{"compound": "FeMnO3", "space_group": "P21/m", "system": "at 4 GPa", "method": "DFT-PBEsol", "density of states within about 0.2 eV of the Fermi level [states/eV per atom]": 0.380, "spin polarisation near the Fermi level [%]": -89.24, "largest spin moment on one atom [μB]": 3.616}
{"compound": "Ga2In2N2AsSb", "space_group": "No. 5", "method": "DFT-r2SCAN", "mean distance from the N site to its 4 nearest neighbours [Å]": 2.114}